Formula; Symmetry; Case; Theory; Volume [Å³ per atom]
CsRbNaAs; P63mc; at p = 2 GPa; HSE; 34
CuInSn2O6; R3; +1% uniaxial strain parallel to [11-20]; r²SCAN; 12
Y2SnTe4; P-1; ordered P-1 structure; HSE; 35
CdSnZn2O4; P2/m; -; GGA-PBEsol; 12
Si2GeO6; C2; -; SevenNet-l3i5 (machine-learned potential); 14
CoIr2Ni3Si6; P4mm; -; GGA-PBEsol; 12
Pb2Se3; R-3c; biaxially strained by -1% in the (0001) plane; rev-vdW-DF2; 31
Mn2W3Sn; Cmmm; -; GGA-PBEsol; 15